DFT results

- BaCu2V2O8 (I-42d, no. 122): r2SCAN shifted to the HSE06 gap optical absorption edge at 1 μm⁻¹ (direct transitions only) 3.62 eV, theoretical absorption onset energy minus bandgap 0.01 eV, optical absorption edge at 10 μm⁻¹ (direct transitions only) 4.01 eV, coefficient of direct absorption for 589 nm light 0.00 per μm, ideal solar cell efficiency η (thickness L = 0.5 μm, direct absorption) 0.8 %
- Pb7Br2F12 (P-6, no. 174): r2SCAN shifted to the HSE06 gap + spin-orbit coupling optical absorption edge at 1 μm⁻¹ (direct transitions only) 4.74 eV, theoretical absorption onset energy minus bandgap 0.06 eV, optical absorption edge at 10 μm⁻¹ (direct transitions only) 4.93 eV, coefficient of direct absorption for 589 nm light 0.00 per μm, ideal solar cell efficiency η (thickness L = 0.5 μm, direct absorption) 0.0 %
- Ba5Ga6O14 (Cmc2_1, no. 36): r2SCAN shifted to the HSE06 gap optical absorption edge at 1 μm⁻¹ (direct transitions only) 4.76 eV, theoretical absorption onset energy minus bandgap 0.19 eV, optical absorption edge at 10 μm⁻¹ (direct transitions only) 5.72 eV, coefficient of direct absorption for 589 nm light 0.00 per μm, ideal solar cell efficiency η (thickness L = 0.5 μm, direct absorption) 0.0 %
- SrAg2SiF8 (P2/m, no. 10): r2SCAN shifted to the HSE06 gap optical absorption edge at 1 μm⁻¹ (direct transitions only) 5.50 eV, theoretical absorption onset energy minus bandgap 1.42 eV, optical absorption edge at 10 μm⁻¹ (direct transitions only) 7.49 eV, coefficient of direct absorption for 589 nm light 0.00 per μm, ideal solar cell efficiency η (thickness L = 0.5 μm, direct absorption) 0.0 %
- SrZnCo2F8 (P2/m, no. 10): r2SCAN+U shifted to the HSE06 gap optical absorption edge at 1 μm⁻¹ (direct transitions only) 5.45 eV, theoretical absorption onset energy minus bandgap 0.44 eV, optical absorption edge at 10 μm⁻¹ (direct transitions only) 7.19 eV, coefficient of direct absorption for 589 nm light 0.00 per μm, ideal solar cell efficiency η (thickness L = 0.5 μm, direct absorption) 0.0 %
- C17H15ClO3S (P-1, no. 2): r2SCAN+rVV10 shifted to the HSE06 gap optical absorption edge at 1 μm⁻¹ (direct transitions only) 4.25 eV, theoretical absorption onset energy minus bandgap 0.02 eV, optical absorption edge at 10 μm⁻¹ (direct transitions only) 4.36 eV, coefficient of direct absorption for 589 nm light 0.00 per μm, ideal solar cell efficiency η (thickness L = 0.5 μm, direct absorption) 0.0 %
- CsBa2YBr8 (P2/m, no. 10): r2SCAN+rVV10 shifted to the HSE06 gap optical absorption edge at 1 μm⁻¹ (direct transitions only) 5.27 eV, theoretical absorption onset energy minus bandgap 0.44 eV, optical absorption edge at 10 μm⁻¹ (direct transitions only) 5.52 eV, coefficient of direct absorption for 589 nm light 0.00 per μm, ideal solar cell efficiency η (thickness L = 0.5 μm, direct absorption) 0.0 %
- monoclinic Bi2O3: r2SCAN shifted to the HSE06 gap + spin-orbit coupling optical absorption edge at 1 μm⁻¹ (direct transitions only) 3.25 eV, theoretical absorption onset energy minus bandgap 0.16 eV, optical absorption edge at 10 μm⁻¹ (direct transitions only) 3.52 eV, coefficient of direct absorption for 589 nm light 0.00 per μm, ideal solar cell efficiency η (thickness L = 0.5 μm, direct absorption) 2.3 %
- CaGaO(BO3) (Ccc2, no. 37): r2SCAN shifted to the HSE06 gap optical absorption edge at 1 μm⁻¹ (direct transitions only) 6.07 eV, theoretical absorption onset energy minus bandgap 0.21 eV, optical absorption edge at 10 μm⁻¹ (direct transitions only) 6.96 eV, coefficient of direct absorption for 589 nm light 0.00 per μm, ideal solar cell efficiency η (thickness L = 0.5 μm, direct absorption) 0.0 %
- NaCaBr2Cl (Cmcm, no. 63): r2SCAN+rVV10 shifted to the HSE06 gap optical absorption edge at 1 μm⁻¹ (direct transitions only) 5.79 eV, theoretical absorption onset energy minus bandgap 0.24 eV, optical absorption edge at 10 μm⁻¹ (direct transitions only) 6.25 eV, coefficient of direct absorption for 589 nm light 0.00 per μm, ideal solar cell efficiency η (thickness L = 0.5 μm, direct absorption) 0.0 %
- Ag2P2O5F2 (C2/c, no. 15): r2SCAN+rVV10 shifted to the HSE06 gap optical absorption edge at 1 μm⁻¹ (direct transitions only) 4.82 eV, theoretical absorption onset energy minus bandgap 0.88 eV, optical absorption edge at 10 μm⁻¹ (direct transitions only) 7.38 eV, coefficient of direct absorption for 589 nm light 0.00 per μm, ideal solar cell efficiency η (thickness L = 0.5 μm, direct absorption) 0.0 %
- Ac(CN2)Br (P2_1/m, no. 11): r2SCAN shifted to the HSE06 gap optical absorption edge at 1 μm⁻¹ (direct transitions only) 5.26 eV, theoretical absorption onset energy minus bandgap 0.32 eV, optical absorption edge at 10 μm⁻¹ (direct transitions only) 5.44 eV, coefficient of direct absorption for 589 nm light 0.00 per μm, ideal solar cell efficiency η (thickness L = 0.5 μm, direct absorption) 0.0 %
- C14H16 (P-1, no. 2): r2SCAN+rVV10 shifted to the HSE06 gap optical absorption edge at 1 μm⁻¹ (direct transitions only) 5.44 eV, theoretical absorption onset energy minus bandgap 0.05 eV, optical absorption edge at 10 μm⁻¹ (direct transitions only) 5.54 eV, coefficient of direct absorption for 589 nm light 0.00 per μm, ideal solar cell efficiency η (thickness L = 0.5 μm, direct absorption) 0.0 %
- C5H6O3 (P2_1/c, no. 14): r2SCAN+rVV10 shifted to the HSE06 gap optical absorption edge at 1 μm⁻¹ (direct transitions only) 5.62 eV, theoretical absorption onset energy minus bandgap 0.09 eV, optical absorption edge at 10 μm⁻¹ (direct transitions only) 6.35 eV, coefficient of direct absorption for 589 nm light 0.00 per μm, ideal solar cell efficiency η (thickness L = 0.5 μm, direct absorption) 0.0 %
- K2Ba(SO4)2 (R-3m, no. 166): r2SCAN shifted to the HSE06 gap optical absorption edge at 1 μm⁻¹ (direct transitions only) 8.22 eV, theoretical absorption onset energy minus bandgap 0.42 eV, optical absorption edge at 10 μm⁻¹ (direct transitions only) 8.78 eV, coefficient of direct absorption for 589 nm light 0.00 per μm, ideal solar cell efficiency η (thickness L = 0.5 μm, direct absorption) 0.0 %
- SrSbO2Cl (Cmcm, no. 63): r2SCAN shifted to the HSE06 gap optical absorption edge at 1 μm⁻¹ (direct transitions only) 4.94 eV, theoretical absorption onset energy minus bandgap 0.73 eV, optical absorption edge at 10 μm⁻¹ (direct transitions only) 5.33 eV, coefficient of direct absorption for 589 nm light 0.00 per μm, ideal solar cell efficiency η (thickness L = 0.5 μm, direct absorption) 0.0 %
- Ca2SiF8 (C2/m): r2SCAN shifted to the HSE06 gap optical absorption edge at 1 μm⁻¹ (direct transitions only) 9.77 eV, theoretical absorption onset energy minus bandgap 0.20 eV, optical absorption edge at 10 μm⁻¹ (direct transitions only) 10.92 eV, coefficient of direct absorption for 589 nm light 0.00 per μm, ideal solar cell efficiency η (thickness L = 0.5 μm, direct absorption) 0.0 %
- Ba3CeNi2O8 (P-3m1): r2SCAN+U shifted to the HSE06 gap optical absorption edge at 1 μm⁻¹ (direct transitions only) 3.12 eV, theoretical absorption onset energy minus bandgap 0.17 eV, optical absorption edge at 10 μm⁻¹ (direct transitions only) 3.45 eV, coefficient of direct absorption for 589 nm light 0.00 per μm, ideal solar cell efficiency η (thickness L = 0.5 μm, direct absorption) 3.0 %
- Tl2SnClF5 (I4mm, no. 107): r2SCAN+rVV10 shifted to the HSE06 gap optical absorption edge at 1 μm⁻¹ (direct transitions only) 5.26 eV, theoretical absorption onset energy minus bandgap 0.34 eV, optical absorption edge at 10 μm⁻¹ (direct transitions only) 5.51 eV, coefficient of direct absorption for 589 nm light 0.00 per μm, ideal solar cell efficiency η (thickness L = 0.5 μm, direct absorption) 0.0 %
- CsIO4 (Pnma): r2SCAN shifted to the HSE06 gap optical absorption edge at 1 μm⁻¹ (direct transitions only) 5.07 eV, theoretical absorption onset energy minus bandgap 0.42 eV, optical absorption edge at 10 μm⁻¹ (direct transitions only) 5.32 eV, coefficient of direct absorption for 589 nm light 0.00 per μm, ideal solar cell efficiency η (thickness L = 0.5 μm, direct absorption) 0.0 %
- C12H16Cl2MnN2O3 (P-1): r2SCAN+rVV10 shifted to the HSE06 gap optical absorption edge at 1 μm⁻¹ (direct transitions only) 3.98 eV, theoretical absorption onset energy minus bandgap 0.17 eV, optical absorption edge at 10 μm⁻¹ (direct transitions only) 5.77 eV, coefficient of direct absorption for 589 nm light 0.00 per μm, ideal solar cell efficiency η (thickness L = 0.5 μm, direct absorption) 0.1 %
- PbN2Br2 (C2/m): r2SCAN shifted to the HSE06 gap + spin-orbit coupling optical absorption edge at 1 μm⁻¹ (direct transitions only) 3.42 eV, theoretical absorption onset energy minus bandgap 0.33 eV, optical absorption edge at 10 μm⁻¹ (direct transitions only) 3.64 eV, coefficient of direct absorption for 589 nm light 0.00 per μm, ideal solar cell efficiency η (thickness L = 0.5 μm, direct absorption) 1.4 %
- CsRbK2V2O7 (C2/m, no. 12): r2SCAN shifted to the HSE06 gap optical absorption edge at 1 μm⁻¹ (direct transitions only) 5.08 eV, theoretical absorption onset energy minus bandgap 0.01 eV, optical absorption edge at 10 μm⁻¹ (direct transitions only) 5.28 eV, coefficient of direct absorption for 589 nm light 0.00 per μm, ideal solar cell efficiency η (thickness L = 0.5 μm, direct absorption) 0.0 %
- Fe3CrSb2(PO4)6 (R3, no. 146): r2SCAN+U shifted to the HSE06 gap optical absorption edge at 1 μm⁻¹ (direct transitions only) 3.58 eV, theoretical absorption onset energy minus bandgap 0.05 eV, optical absorption edge at 10 μm⁻¹ (direct transitions only) 4.32 eV, coefficient of direct absorption for 589 nm light 0.00 per μm, ideal solar cell efficiency η (thickness L = 0.5 μm, direct absorption) 0.8 %
- C10H7ClN4 (P-1, no. 2): r2SCAN+rVV10 shifted to the HSE06 gap optical absorption edge at 1 μm⁻¹ (direct transitions only) 3.54 eV, theoretical absorption onset energy minus bandgap 0.01 eV, optical absorption edge at 10 μm⁻¹ (direct transitions only) 3.58 eV, coefficient of direct absorption for 589 nm light 0.00 per μm, ideal solar cell efficiency η (thickness L = 0.5 μm, direct absorption) 1.1 %
- Sr2BiTaO6 (P4mm, no. 99): r2SCAN shifted to the HSE06 gap optical absorption edge at 1 μm⁻¹ (direct transitions only) 3.32 eV, theoretical absorption onset energy minus bandgap 0.29 eV, optical absorption edge at 10 μm⁻¹ (direct transitions only) 3.49 eV, coefficient of direct absorption for 589 nm light 0.00 per μm, ideal solar cell efficiency η (thickness L = 0.5 μm, direct absorption) 1.9 %
- C14H10F6N6 (C2/c): r2SCAN+rVV10 shifted to the HSE06 gap optical absorption edge at 1 μm⁻¹ (direct transitions only) 4.24 eV, theoretical absorption onset energy minus bandgap 0.04 eV, optical absorption edge at 10 μm⁻¹ (direct transitions only) 4.36 eV, coefficient of direct absorption for 589 nm light 0.00 per μm, ideal solar cell efficiency η (thickness L = 0.5 μm, direct absorption) 0.0 %
- Sr2Cu(SeO3)2Cl2 (P21/c): r2SCAN shifted to the HSE06 gap optical absorption edge at 1 μm⁻¹ (direct transitions only) 3.71 eV, theoretical absorption onset energy minus bandgap 0.02 eV, optical absorption edge at 10 μm⁻¹ (direct transitions only) 4.15 eV, coefficient of direct absorption for 589 nm light 0.00 per μm, ideal solar cell efficiency η (thickness L = 0.5 μm, direct absorption) 0.3 %
- PdS2Cl6 (P-1): r2SCAN+rVV10 shifted to the HSE06 gap optical absorption edge at 1 μm⁻¹ (direct transitions only) 3.17 eV, theoretical absorption onset energy minus bandgap 0.34 eV, optical absorption edge at 10 μm⁻¹ (direct transitions only) 3.40 eV, coefficient of direct absorption for 589 nm light 0.00 per μm, ideal solar cell efficiency η (thickness L = 0.5 μm, direct absorption) 4.1 %
- Na2UO4 (Pccn): r2SCAN shifted to the HSE06 gap + spin-orbit coupling optical absorption edge at 1 μm⁻¹ (direct transitions only) 3.78 eV, theoretical absorption onset energy minus bandgap 0.24 eV, optical absorption edge at 10 μm⁻¹ (direct transitions only) 4.59 eV, coefficient of direct absorption for 589 nm light 0.00 per μm, ideal solar cell efficiency η (thickness L = 0.5 μm, direct absorption) 0.5 %
- Lu(SeO3)F (P21/m): r2SCAN shifted to the HSE06 gap optical absorption edge at 1 μm⁻¹ (direct transitions only) 5.53 eV, theoretical absorption onset energy minus bandgap 0.12 eV, optical absorption edge at 10 μm⁻¹ (direct transitions only) 6.13 eV, coefficient of direct absorption for 589 nm light 0.00 per μm, ideal solar cell efficiency η (thickness L = 0.5 μm, direct absorption) 0.0 %
- CoMn2O6 (C2/m, no. 12): r2SCAN+U+rVV10 shifted to the HSE06 gap optical absorption edge at 1 μm⁻¹ (direct transitions only) 2.95 eV, theoretical absorption onset energy minus bandgap 0.40 eV, optical absorption edge at 10 μm⁻¹ (direct transitions only) 3.22 eV, coefficient of direct absorption for 589 nm light 0.00 per μm, ideal solar cell efficiency η (thickness L = 0.5 μm, direct absorption) 4.3 %